Calculated properties

When a Zr atom (bonded to 6 O at 2.10 to 2.22 Å; 2.2 Å from the defect's centre; 2.6 Å into the amorphous ZrO2 from the interface) at an O vacancy (charge 0; 1.9 Å into the amorphous ZrO2 from the interface) in a stack of a-ZrO2/a-Al2O3 stack is calculated with HSE06 ΔSCF (remark: atoms' shifts narrowly missed their lab check; one small model of the interface), the core-level Zr 3d binding-energy shift (relative to the mean line inside the amorphous ZrO2 without the defect) is -0.99 eV.
We ran HSE06 ΔSCF on a Zr atom (bonded to 6 O at 1.94 to 2.64 Å; 4.2 Å from the defect's centre; 4.7 Å into the amorphous Hf0.5Zr0.5O2 from the SiO2/Hf0.5Zr0.5O2 interface nearest the channel's upper face) at interstitial H (charge +1; 1.4 Å into the amorphous Hf0.5Zr0.5O2 from the SiO2/Hf0.5Zr0.5O2 interface nearest the channel's lower face) in a stack of Hf0.5Zr0.5O2-on-SiO2 dielectric stack on the (001) surface of silicon (remark: atoms' shifts narrowly missed their lab check; one small model of the interface; a final state kept from drawing electrons into an empty level) and found that its core-level Zr 3d binding-energy shift (relative to the mean line inside the amorphous Hf0.5Zr0.5O2 without the defect) is -0.02 eV.
We ran PBEsol ΔSCF on r²SCAN geometries on a Rh-on-Zr substitution in monoclinic zirconia (space group P2_1/c, No. 14) (charge -3, atom: Zr with 7 O at 2.07 to 2.32 Å and 1 Rh at 2.72 Å, 2.7 Å from the defect) (remark: such values missed their lab check, which had only other elements) and found that its core-level Zr 3d binding-energy shift (relative to the perfect crystal) is -0.99 eV.
We ran r²SCAN ΔSCF on HSE06 geometries on a Zr atom (bonded to 7 O at 2.01 to 2.60 Å; 3.0 Å from the defect's centre; 0.8 Å into the amorphous ZrO2 from the interface) at an O vacancy (charge 0; 2.8 Å into the amorphous ZrO2 from the interface) in a stack of a-ZrO2/a-SiO2 stack (remark: atoms' shifts narrowly missed their lab check; one small model of the interface; includes a wider rearrangement of the stack; atoms move off their sites) and found that its core-level Zr 3d binding-energy shift (relative to the mean line inside the amorphous ZrO2 without the defect) is -1.73 eV.